[PBEsol ΔSCF on r2SCAN+rVV10 geometries] (101) surface of α-cristobalite SiO2 with a single-silanol density of 4.9 nm⁻², C atom (in a molecule with no bond to the surface; bonded to 3 H and C; one of 2 alike) of intact adsorbed Hf(MeCp)2Me(OMe), coverage = 0.61/nm2 (remark: not checked against measurements): core-level C 1s binding-energy shift (relative to C bonded to 3 H and C in gaseous Hf(MeCp)2Me(OMe)) = -0.33 eV
[HSE06 ΔSCF on r2SCAN+rVV10 geometries] hydroxylated wurtzite ZnO(0001) (5.6 bridging OH/nm²), C atom (in C4H10Al; bonded to 2 H, C and Al; C-C 1.54 Å, C-Al 2.07 Å) of reacted AlEt3 (split into C4H10Al (on O) and C2H5 (on Zn)), coverage = 0.92/nm2 (remark: not checked against measurements; the slab has an unscreened polarization field; other products may be lower): ΔBE(C 1s) vs. C bonded to 2 H, C and Al in AlEt3(g) = -2.24 eV
[HSE06 ΔSCF on r2SCAN+rVV10 geometries] hydroxylated monoclinic HfO2(-111) slab carrying 2.3 terminal OH groups, 2.3 bridging OH groups and 2.3 H2O molecules per square nanometer of surface, C atom (in C5HF6O2; bonded to 3 F and C; one of 2 alike) of reacted hexafluoroacetylacetone (enol) (split into C5HF6O2 (on Hf) and H (on O)), coverage = 0.76/nm2 (remark: not checked against measurements; other products may be lower): ΔBE(C 1s) relative to the C bonded to 3 F and C in gaseous hfacH, average of 2 such atoms = -1.53 eV
[r2SCAN ΔSCF on r2SCAN+rVV10 geometries] clean α-Al2O3(0001), C atom (bonded to 3 H and Al, and to Al of the surface) of intact adsorbed AlMeCl2, coverage = 0.73/nm2 (remark: not checked against measurements): core-level C 1s binding-energy shift (relative to C bonded to 3 H and Al in gaseous AlMeCl2) = -0.81 eV, initial-state part of the C 1s shift (relative to C bonded to 3 H and Al in gaseous AlMeCl2) = 0.21 eV, final-state (screening) part of the C 1s shift (relative to C bonded to 3 H and Al in gaseous AlMeCl2) = -1.02 eV
[HSE06 ΔSCF on r2SCAN+rVV10 geometries] ZrO2(-111) (monoclinic, clean surface), C atom (bonded to O and Co, and to O of the surface) of intact adsorbed CoCp(CO)2, coverage = 0.75/nm2 (remark: not checked against measurements; less sure, as electrons probably drifted into a level that the hole pulls down): core-level C 1s binding-energy shift (relative to C bonded to O and Co in gaseous CoCp(CO)2) = -1.00 eV